Calculated properties

At the DFT-r2SCAN level, LiLaMnTe<sub>3</sub> [P6<sub>3</sub>22, #182] shows a volume of 30.1 Å³ per atom.
According to DFT-PBE, 1T-FeI<sub>2</sub> has a volume of 35.4 Å³ per atom.
According to DFT-r2SCAN, Lu<sub>3</sub>Pt<sub>4</sub>Si<sub>4</sub> [Immm, #71] has a volume of 17.0 Å³ per atom.
According to DFT-r2SCAN, Nb3CAs [Pnma] has a volume of 14.9 Å³ per atom.